Computed values

## Mn₃FeNi₂ (space group P4/mmm, #123), (110)-plane biaxial strain: +3%
GGA-PBEsol results
lowest optical phonon at the zone centre (negative if imaginary): 126.5 cm⁻¹